DFT results

[DFT-r2SCAN] amorphous multicomponent oxide with In, Ga and Zn cations in a mole ratio of 1:1:2, Ga atom (bonded to 4 O and 1 H; to 4 O without the defect; 1.70 Å from the defect) at interstitial H (charge -1; as H on metal; nearest metals Zn at 1.7 Å, Ga at 1.7 Å, Zn at 2.9 Å, Zn at 3.0 Å and In at 3.3 Å) (remark: such values missed their lab check; a learned potential made the glass; usually not the lowest form at this charge; includes a lasting rearrangement of the glass): C_Q(⁷¹Ga) = 11.8 MHz, quadrupolar asymmetry parameter ηQ = 0.07
[r2SCAN+rVV10] bare monoclinic ZrO2(-111), surface Zr atom (bonded to 6 O, and to Cl of the adsorbate; 1.4 Å below the adsorbate-free surface's top heavy atom; one of 4 alike) beside intact adsorbed HfCl4, coverage 0.75 per nm² (remark: partly dissociated, with a bond stretched by over 18%): d_min(Zr–O) = 2.10 Å, d_max(Zr–O) = 2.20 Å, bond length between surface Zr and adsorbate Cl = 2.75 Å
[DFT-r2SCAN] an extra Co atom in amorphous HfO2, charge +1, mean over cells' lowest sites (remark: a learned potential made the glass): net Bader charge of Co = 0.82 e, total magnetic moment = 2 μ_B
[one-shot HSE06 on r2SCAN+rVV10 orbitals and geometries] substrate-free TiO2 film (tetragonal rutile, P42/mnm) with (100) orientation and 6 layers of cations, 2×2 lateral supercell (A = 54 Å²), top and bottom surfaces each carrying 3 H2O (remark: not checked against measurements; these methods wrongly put other TiO2 phases below rutile): E_rel (refs. bulk P42/mnm rutile and free H2O, 0 K) = -3.4 meV per cation
[ωB97M-V/C-PCM//B3LYP-D4] the aqueous cleavage of the Ge-Si bond of Ge(SiH3)(OH)2-SiH3 (a cluster model of SiGe) by water (helped by ethylenediamine), 3 further explicit waters, etchant at 1 mol/L, associative path (remark: this method missed its lab check): Gibbs free energy of association of the separated reactants into the reactant complex at 25 °C = 7.6 kJ mol⁻¹, Gibbs free energy of the first intermediate (adduct) relative to the separated reactants at 25 °C = 36.4 kJ mol⁻¹, free energy of the second transition state (Ge–Si bond breaking) relative to the isolated reactants at 25 °C = 90.2 kJ mol⁻¹, relative free energy of the bond-cleaved second intermediate bearing a new group on its center (25 °C, sum of isolated reactants set to zero) = 86.2 kJ mol⁻¹, Gibbs energy ΔG of transition state 3 (hydrogen transfer step) with respect to infinitely separated reactants at 25 °C = 90.9 kJ mol⁻¹, Gibbs energy ΔG of the post-reactive complex relative to the reactants at infinite separation (25 °C) = -19.1 kJ mol⁻¹
[HISS] m-HfO2, Sc_Hf, total spin moment of 1 μB in the 0 charge state and 0 μB in the -1 charge state (remark: the same atoms are lower as another defect; the host also self-traps holes; from an extrapolated curve; such barriers missed their lab check, and real ones can be far lower): classical barrier for hole capture at charge state -1 (configuration-coordinate diagram) = 0.01 eV, ΔEb for h⁺ capture (Marcus), initial charge state -1 = 0.02 eV
[HSE06 on r2SCAN geometries] amorphous InGaZnO4, O atom (bonded to 2 In and 2 Ga; 3.43 Å from the defect) at interstitial H (charge -1; as a hydroxyl; nearest metals Ga at 2.2 Å, Zn at 2.3 Å, Ga at 2.7 Å, Ga at 2.7 Å and In at 3.0 Å) (remark: such values missed their lab check; a learned potential made the glass; metals trap two of the electrons, and in HSE06 such forms are almost never as stable as charge +1; the sign means little, as η is near 1): ¹⁷O quadrupole coupling constant (C_Q) = -2.87 MHz
[PBEsol on r2SCAN+rVV10 geometries] freestanding GaN thin film with (0001) orientation and 4 cation layers derived from the wurtzite structure (P63mc), 2×2 cell (35 Å²), adsorbed ion pairs at 3 per cell, F⁻ on the positive face, H⁺ on the negative face (remark: not checked against measurements): surface energy γ (mean of both faces, relative to the crystal and free HF at 0 K) = 0.2 J/m^2, E_rel (refs. bulk P63mc WZ and free HF, 0 K) = 45.3 meV per cation